Calculated properties

the aqueous conversion of [Cd(C2H7NO)(OH)(H2O)4]⁺ (octahedral, singlet, ligand bound by 1 amine N, protonated at alcohol O) to [Cd(C2H7NO)(OH)(H2O)]⁺ (tetrahedral, singlet, ligand bound by 1 alcohol OH and 1 amine N, protonated at coordinated alcohol O) (balanced by liquid water; ligand, in any protonation state: ethanolamine) was studied in r2SCAN-D4/SMD//B3LYP-D4 with no outer waters (remark: not checked against measurements), where its change in standard Gibbs free energy at 25 °C equals 3.3 kJ mol⁻¹.
the aqueous conversion of [Ta(C6H10NO4)(OH)2(H2O)] (distorted pentagonal bipyramidal, singlet, ligand bound by 2 alcohol O, 1 amine N and 1 carboxyl O) to [Ta(C6H10NO4)(OH)2] (octahedral, singlet, ligand bound by 2 alcohol O, 1 amine N and 1 carboxyl O) (balanced by liquid water; ligand, in any protonation state: bicinate) was studied in PBE0-D3(BJ)/SMD//B3LYP-D4 with no outer waters (remark: not checked against measurements), where its change in standard Gibbs free energy at 25 °C equals -22.0 kJ mol⁻¹.
Within r2SCAN-D4/SMD//B3LYP-D4 with no outer waters, the aqueous conversion of [Ca(C4H4O6)(OH)(H2O)4]⁻ (distorted octahedral, singlet, ligand bound by 1 carboxyl O, protonated at alcohol O ×2) to [Ca(C4H3O6)(H2O)5]⁻ (pentagonal bipyramidal, singlet, ligand bound by 1 alcohol O and 1 carboxyl O, protonated at alcohol O) (balanced by liquid water; ligand, in any protonation state: L-tartrate) (remark: not checked against measurements) is found to have a change in standard Gibbs free energy at 25 °C of 4.9 kJ mol⁻¹.
the aqueous conversion of [Bi(C4H5O6)(H2O)7]²⁺ (square antiprismatic, singlet, ligand bound by 1 carboxyl O, protonated at alcohol O ×2 and carboxyl O) to [Bi(C4H5O6)(H2O)6]²⁺ (pentagonal bipyramidal, singlet, ligand bound by 1 carboxyl O, protonated at alcohol O ×2 and carboxyl O) (balanced by liquid water; ligand, in any protonation state: L-tartrate) was studied in LC-ωPBE-D3(BJ)/SMD//B3LYP-D4 with no outer waters (remark: not checked against measurements), where its change in standard Gibbs free energy at 25 °C equals 16.1 kJ mol⁻¹.
the aqueous conversion of [Hf(C9H6NO)(OH)(H2O)5]²⁺ (dodecahedral, singlet, ligand bound by 1 phenolic O and 1 ring N) to [Hf(C9H7NO)(OH)2(H2O)3]²⁺ (octahedral, singlet, ligand bound by 1 phenolic O, protonated at ring N) (balanced by liquid water; ligand, in any protonation state: 8-hydroxyquinolinate) was studied in PBE0-D3(BJ)/SMD//B3LYP-D4 with no outer waters (remark: not checked against measurements), where its change in standard Gibbs free energy at 25 °C equals -15.6 kJ mol⁻¹.
Within r2SCAN-D4/SMD//B3LYP-D4 with no outer waters, the aqueous conversion of [Y(HSO4)(H2O)8]²⁺ (tricapped trigonal prismatic, singlet, ligand bound by 1 sulfuryl O, protonated at sulfuryl O) to [Y(HSO4)(H2O)6]²⁺ (dodecahedral, singlet, ligand bound by 2 sulfuryl O, protonated at sulfuryl O) (balanced by liquid water; ligand, in any protonation state: sulfate) (remark: not checked against measurements) is found to have a change in standard Gibbs free energy at 25 °C of -0.1 kJ mol⁻¹.
Within PBE0-D3(BJ)/SMD//B3LYP-D4 with no outer waters, the aqueous conversion of [Hg(C2H7NO)(OH)]⁺ (distorted T-shaped, singlet, ligand bound by 1 alcohol OH and 1 amine N, protonated at coordinated alcohol O) to [Hg(C2H7NO)(OH)(H2O)]⁺ (T-shaped, singlet, ligand bound by 1 amine N, protonated at alcohol O) (balanced by liquid water; ligand, in any protonation state: ethanolamine) (remark: not checked against measurements) is found to have a change in standard Gibbs free energy at 25 °C of 11.1 kJ mol⁻¹.
Within ωB97M-V/SMD//B3LYP-D4 with no outer waters, the aqueous conversion of [TiF4(OH)(H2O)]²⁻ (octahedral, doublet) to [TiF4(OH)]²⁻ (trigonal bipyramidal, doublet) (H₂O(l) used to balance the equation) (remark: not checked against measurements) is found to have a change in standard Gibbs free energy at 25 °C of 0.8 kJ mol⁻¹.
the aqueous conversion of [Hg(SO4)2(H2O)4]²⁻ (octahedral, singlet, ligand bound by 2 sulfuryl O) to [Hg(SO4)2(H2O)3]²⁻ (square pyramidal, singlet, ligand bound by 2 sulfuryl O) (balanced by liquid water; ligand, in any protonation state: sulfate) was studied in ωB97M-V/SMD//B3LYP-D4 with no outer waters (remark: not checked against measurements), where its change in standard Gibbs free energy at 25 °C equals -6.8 kJ mol⁻¹.
Within PBE0-D3(BJ)/SMD//B3LYP-D4 with no outer waters, the aqueous conversion of [Ge(C6H4O2)2(OH)(H2O)]⁻ (octahedral, singlet, ligand bound by 4 phenolic O) to [Ge(C6H4O2)(C6H5O2)(OH)2]⁻ (trigonal bipyramidal, singlet, ligand bound by 3 phenolic O, protonated at phenolic O) (balanced by liquid water; ligand, in any protonation state: catecholate) (remark: not checked against measurements) is found to have a change in standard Gibbs free energy at 25 °C of 6.0 kJ mol⁻¹.
Within PBE0-D3(BJ)/SMD//B3LYP-D4 with no outer waters, the aqueous conversion of [Co(C8H4O4)(H2O)5] (octahedral, quartet, ligand bound by 1 carboxyl O) to [Co(C8H4O4)(H2O)4] (octahedral, quartet, ligand bound by 2 carboxyl O) (balanced by liquid water; ligand, in any protonation state: phthalate) (remark: not checked against measurements) is found to have a change in standard Gibbs free energy at 25 °C of 8.7 kJ mol⁻¹.
the aqueous conversion of [Ce(C2H4O7P2)(H2O)4]⁻ (capped trigonal prismatic, doublet, ligand bound by 3 phosphoryl O, protonated at alcohol O) to [Ce(C2H5O7P2)(OH)(H2O)3]⁻ (octahedral, doublet, ligand bound by 2 phosphoryl O, protonated at alcohol O and phosphoryl O) (balanced by liquid water; ligand, in any protonation state: 1-hydroxyethane-1,1-diphosphonate) was studied in ωB97M-V/SMD//B3LYP-D4 with 12 explicit outer waters and a learned potential's vibrations (remark: not checked against measurements; unsure by about 10 kJ/mol), where its change in standard Gibbs free energy at 25 °C equals 53.0 kJ mol⁻¹.
the aqueous conversion of [TaO(C3H2O4)(OH)3]²⁻ (distorted octahedral, singlet, ligand bound by 2 carboxyl O) to [TaO(C3H2O4)(OH)3(H2O)]²⁻ (octahedral, singlet, ligand bound by 1 carboxyl O) (balanced by liquid water; ligand, in any protonation state: malonate) was studied in r2SCAN-D4/SMD//B3LYP-D4 with no outer waters (remark: not checked against measurements), where its change in standard Gibbs free energy at 25 °C equals 21.4 kJ mol⁻¹.
the aqueous conversion of [Ce(C4H4O6)(OH)(H2O)5] (distorted pentagonal bipyramidal, doublet, ligand bound by 1 carboxyl O, protonated at alcohol O ×2) to [Ce(C4H4O6)(OH)(H2O)3] (pentagonal bipyramidal, doublet, ligand bound by 1 alcohol OH and 2 carboxyl O, protonated at alcohol O and coordinated alcohol O) (balanced by liquid water; ligand, in any protonation state: L-tartrate) was studied in LC-ωPBE-D3(BJ)/SMD//B3LYP-D4 with no outer waters (remark: not checked against measurements), where its change in standard Gibbs free energy at 25 °C equals -15.7 kJ mol⁻¹.
the aqueous conversion of [Fe(C3H4N2)2(H2O)4]²⁺ (octahedral, quintet, ligand bound by 2 ring N, protonated at ring N ×2) to [Fe(C3H4N2)2(H2O)3]²⁺ (trigonal bipyramidal, quintet, ligand bound by 2 ring N, protonated at ring N ×2) (balanced by liquid water; ligand, in any protonation state: pyrazole) was studied in r2SCAN-D4/SMD//B3LYP-D4 with no outer waters (remark: not checked against measurements), where its change in standard Gibbs free energy at 25 °C equals 3.6 kJ mol⁻¹.
Within PBE0-D3(BJ)/SMD//B3LYP-D4 with no outer waters, the aqueous conversion of [CeF3(H2O)4] (distorted pentagonal bipyramidal, doublet) to [CeF3(H2O)2] (trigonal bipyramidal, doublet) (H₂O(l) used to balance the equation) (remark: not checked against measurements) is found to have a change in standard Gibbs free energy at 25 °C of -12.9 kJ mol⁻¹.
the aqueous conversion of [Ti(C2O4)(H2O)4]⁺ (octahedral, doublet, ligand bound by 2 carboxyl O) to [Ti(C2O4)(H2O)5]⁺ (pentagonal bipyramidal, doublet, ligand bound by 2 carboxyl O) (balanced by liquid water; ligand, in any protonation state: oxalate) was studied in PBE0-D3(BJ)/SMD//B3LYP-D4 with no outer waters (remark: not checked against measurements), where its change in standard Gibbs free energy at 25 °C equals 16.2 kJ mol⁻¹.
Within r2SCAN-D4/SMD//B3LYP-D4 with no outer waters, the aqueous conversion of [Ti(HPO4)2(OH)2(H2O)]²⁻ (distorted octahedral, singlet, ligand bound by 3 phosphoryl O, protonated at phosphoryl O ×2) to [Ti(HPO4)2(OH)2]²⁻ (trigonal bipyramidal, singlet, ligand bound by 3 phosphoryl O, protonated at phosphoryl O ×2) (balanced by liquid water; ligand, in any protonation state: phosphate) (remark: not checked against measurements) is found to have a change in standard Gibbs free energy at 25 °C of 0.3 kJ mol⁻¹.
the aqueous conversion of [Cr(SO4)2(H2O)4]⁻ (octahedral, quartet, ligand bound by 2 sulfuryl O) to [Cr(SO4)2(H2O)3]⁻ (octahedral, quartet, ligand bound by 3 sulfuryl O) (balanced by liquid water; ligand, in any protonation state: sulfate) was studied in r2SCAN-D4/SMD//B3LYP-D4 with no outer waters (remark: not checked against measurements), where its change in standard Gibbs free energy at 25 °C equals 5.4 kJ mol⁻¹.
Within ωB97M-V/SMD//B3LYP-D4 with 12 explicit outer waters and a learned potential's vibrations, the aqueous conversion of [Mn(H2PO4)(H2O)5]²⁺ (octahedral, quintet, ligand bound by 1 phosphoryl O, protonated at phosphoryl O ×2) to [Mn(H3PO4)(OH)(H2O)4]²⁺ (octahedral, quintet, ligand bound by 1 phosphoryl O, protonated at phosphoryl O ×3) (balanced by liquid water; ligand, in any protonation state: phosphate) (remark: not checked against measurements; unsure by about 10 kJ/mol) is found to have a change in standard Gibbs free energy at 25 °C of 14.0 kJ mol⁻¹.
the aqueous conversion of [Mn(C6H6O7)(H2O)3] (octahedral, sextet, ligand bound by 1 alcohol OH and 2 carboxyl O, protonated at carboxyl O and coordinated alcohol O) to [Mn(C6H6O7)(H2O)4] (octahedral, sextet, ligand bound by 1 alcohol OH and 1 carboxyl O, protonated at carboxyl O and coordinated alcohol O) (balanced by liquid water; ligand, in any protonation state: citrate) was studied in ωB97M-V/SMD//B3LYP-D4 with no outer waters (remark: not checked against measurements), where its change in standard Gibbs free energy at 25 °C equals 11.1 kJ mol⁻¹.
Within r2SCAN-D4/SMD//B3LYP-D4 with no outer waters, the aqueous conversion of [Fe(C4H5O6)(H2O)4]⁺ (octahedral, quintet, ligand bound by 1 alcohol OH and 1 carboxyl O, protonated at alcohol O, carboxyl O and coordinated alcohol O) to [Fe(C4H5O6)(H2O)5]⁺ (octahedral, quintet, ligand bound by 1 carboxyl O, protonated at alcohol O ×2 and carboxyl O) (balanced by liquid water; ligand, in any protonation state: L-tartrate) (remark: not checked against measurements) is found to have a change in standard Gibbs free energy at 25 °C of -1.6 kJ mol⁻¹.
the aqueous conversion of [Mn(C2H3O2)2(H2O)3] (distorted octahedral, sextet, ligand bound by 3 carboxyl O) to [Mn(C2H3O2)2(H2O)2] (octahedral, sextet, ligand bound by 4 carboxyl O) (balanced by liquid water; ligand, in any protonation state: acetate) was studied in ωB97M-V/SMD//B3LYP-D4 with no outer waters (remark: not checked against measurements), where its change in standard Gibbs free energy at 25 °C equals 0.4 kJ mol⁻¹.
the aqueous conversion of [Co(C2H4NO2)3]⁻ (octahedral, quartet, ligand bound by 3 amine N and 3 carboxyl O) to [Co(C2H4NO2)3]⁻ (square pyramidal, doublet, ligand bound by 3 amine N and 2 carboxyl O) (ligand, in any protonation state: glycinate) was studied in r2SCAN-D4/SMD//B3LYP-D4 with no outer waters (remark: not checked against measurements), where its change in standard Gibbs free energy at 25 °C equals 41.6 kJ mol⁻¹.